Formula, System, Functional, Remark, Highest occupied level of the slab's upper half (relative to vacuum) [eV], Lowest unoccupied level of the slab's upper half (relative to vacuum) [eV]
"fluorinated anatase TiO2(101), with 5.2 terminal F and 5.2 bridging F per nm², after adsorbing 6.9 HF per nm²", 1.16 nm² cell, HSE06//r²SCAN+rVV10, "a rebuilt layer, which a real surface needn't reach", -10.19, -6.18
"hydrogen-terminated diamond(100) (2×1), a single H on every dimer atom, after 3.0 HCl per nm² have adsorbed", 1.01 nm² cell, r²SCAN+rVV10, "a rebuilt layer, which a real surface needn't reach; this method missed its lab check on level shifts", -5.13, -1.23
rearranged bare monoclinic ZrO2(001) after replacement of 5.6 O/nm² with 2 F each, 1.07 nm² cell, HSE06//r²SCAN+rVV10, -, -9.75, -3.99
amorphous HfO2 with 6.7 OH/nm² after adsorption of 0.8 HF/nm², 1.20 nm² cell, HSE06//r²SCAN+rVV10, "a rebuilt layer, which a real surface needn't reach; one patch of a glass that a learned potential made", -6.52, -1.27
"hexagonal 4H-SiC(11-20), initially bare, with H adsorbed at 1.9 per nm²", 1.07 nm² cell, r²SCAN+rVV10, this method missed its lab check on level shifts, -5.48, -4.44
"GaN(10-10), with one OH on each top Ga and one H on each top N", 0.99 nm² cell, HSE06//r²SCAN+rVV10, -, -7.10, -3.27
restructured amorphous Si3N4 surface bearing NH2 and NH following uptake of 1.7 HCl per nm², 1.16 nm² cell, r²SCAN+rVV10, "a rebuilt layer, which a real surface needn't reach; one patch of a glass that a learned potential made; the starting surface has a lower form", -5.14, -0.82